DFT results

crystal & symmetry & system & functional & ν of the strongest IR band within 130–250 cm⁻¹ at the HSE06 level [cm^-1] & I_IR (strongest line within 130–250 cm⁻¹, HSE06) [km/mol per formula unit] & volume-normalized sum of IR mode intensities from 130 to 250 cm⁻¹ calculated with HSE06 [km/mol per Å³] & intensity of the strongest IR band between 130 and 250 cm⁻¹ relative to the total intensity of the whole IR spectrum (HSE06) [%] & highest Γ-point phonon frequency without LO–TO splitting (HSE06) [cm^-1] \\
\hline
CuAlTe₂ & I4̄2d & window: 130 250 & HSE06 & 160 & 20 & 0.50 & 3 & 325 \\